| compound | space group | system | functional | remark | result |
|---|---|---|---|---|---|
| N on O's site with added H near the interface of amorphous Al2O3 on bixbyite In2O3(001) | - | 0.1 Å into the bixbyite In2O3 from interface 1 | HSE06 hybrid DFT | one site in one model; includes a wider rearrangement of the stack; the passivant doesn't stay bonded at the defect; not checked against measurements | Eb(H) at constant q = +3 (vs. free H atom, Eb > 0 means bound) 3.69 eV; Eb(H) at constant q = +2 (vs. free H atom, Eb > 0 means bound) 3.73 eV; Eb(H) at constant q = +1 (vs. free H atom, Eb > 0 means bound) 4.22 eV; Eb(H) (isolated-atom reference, EF = EV of bixbyite In₂O₃, positive if bound) 4.85 eV |
| 2,2,6,6-tetramethyl-3,5-heptanedione (enol) adsorbed on bare Co(0001) | - | molecular adsorption, coverage 0.68 nm⁻² | vdW-DF2 | - | length of the shortest adsorbate-to-surface C-Co bond 2.18 Å |
| reaction BHI₂(g) + e⁻ → BI₂(g) + H⁻(g) | - | - | r²SCAN-D4//ωB97X-D3(BJ) | not checked against measurements | 0 K thermochemical limit for the reaction 3.39 eV |
| ZrO₂:Sr (monoclinic P21/c, Sr = 6.25% of cations, compensating V_O = 3.12% of O sites, adjacent cation planes ⊥ polar-phase b filled sequentially with Sr) | - | variable-cell relaxation to zero stress, Zr₃₀Sr₂O₆₂ supercell | r2SCAN meta-GGA | - | mean static relative permittivity at constant strain 20.5; lowest eigenvalue of the clamped static dielectric tensor 17.2; second-largest principal static permittivity at constant strain 21.8; maximum principal value of the clamped static dielectric tensor (constant strain) 22.4 |
| monoclinic zirconia | P2₁/c, monoclinic | Si_Zr-C_O pair, charge +2, at a 3-fold site of O, C1 symmetry, local vibrational mode: the 2nd highest of 2 | r2SCAN meta-GGA | its lab check passed, but had no case like this | harmonic frequency 861 cm⁻¹; vibrational frequency in the harmonic approximation with the defect's C labelled as ¹³C rather than ¹²C 844 cm⁻¹; harmonic LVM frequency ω with ³⁰Si instead of ²⁸Si as the defect Si atom 860 cm⁻¹; ω_harm (¹⁶O→¹⁸O, one O at 1.42 Å from defect C) 849 cm⁻¹ |
| Zr(NEtMe)4 adsorbed on bare Mo(110) | - | molecular adsorption, coverage 0.65 nm⁻² | r²SCAN+rVV10 | this method missed its lab check | Ead (negative values indicate attraction to the surface) -3.88 eV |
| indium gallium zinc oxide (ZnInGaO₄) | R3m, rhombohedral | Mg_In defect | DD-RSH-CAM | this method missed its lab check | lowest thermodynamically stable charge state -1 e |
| gas-phase dissociation SnF4(OMe2)⁺ (in loosely held pieces) → SnF4⁺ + Me2O | - | - | ωB97M-V//ωB97X-D3(BJ) | not checked against measurements | energy of dissociation at 0 K 4.56 eV |
| gas-phase dissociation InMeBr2 → InBr2 + CH3 | - | - | PBE0-D3(BJ)//ωB97X-D3(BJ) | not checked against measurements | BDE at 0 K 2.49 eV |
| aqueous-phase scission of the silicon–oxygen bond in Si(OSiH₃)F₂-OSiH₃ (a molecular model for SiO₂) by NH₃ | - | microsolvated by 3 extra waters, 1 mol/L etchant, associative route | ωB97M-V/C-PCM//B3LYP-D4 | this method missed its lab check; the change with temperature is unreliable | log10 k (Eyring, per bond, k in s⁻¹, 80 °C, 1 M etchant) 1.9 |
| isolated neutral Ga–Mo atom pair | - | most stable electronic state found, E = 0 for the dissociated atoms | scalar-relativistic LDA | not checked against measurements | pair interaction energy at an interatomic distance of 0.3 Å 8256.0 eV; pair interaction energy at an interatomic distance of 0.35 Å 5557.6 eV; pair interaction energy at an interatomic distance of 0.4 Å 3841.6 eV; pair interaction energy at an interatomic distance of 0.45 Å 2748.5 eV; pair interaction energy at an interatomic distance of 0.5 Å 2027.7 eV; pair interaction energy at an interatomic distance of 0.6 Å 1074.5 eV |
| isolated neutral F–Mn atom pair | - | lowest-lying state found, central collision (b = 0), energy in the centre-of-mass frame | scalar-relativistic PBE0 | not checked against measurements | distance of closest approach at 1 eV 1.336 Å; distance of closest approach at 3 eV 1.285 Å; distance of closest approach at 10 eV 1.170 Å; distance of closest approach at 30 eV 0.997 Å; distance of closest approach at 100 eV 0.754 Å; distance of closest approach at 300 eV 0.564 Å |